First-principles data

PBEsol run on SiO₂(101) (α-cristobalite, 4.9 single silanols/nm²), band of the bend of CH bonded to two C and Hf (mixed with the C-C stretch of CH bonded to two C and Hf; the 3rd highest in wavenumber of 5 such; 2 modes per cell) at the reacting site after the step O-Hf(C5H5)(NMe2)(OH)* + H2O → O-Hf(C5H5)(OH)2* + HNMe2 (earlier: HfCp(NMe2)3 binds at O-H and loses NMe2 as HNMe2, then H2O replaces the grafted group's NMe2 with OH, releasing HNMe2), simulation cell of 1.6 nm² (remark: not checked against measurements; the product may have lower forms; rough, from few k-points) finished: infrared intensity (per cell, summed over both in-plane directions) = 30 km/mol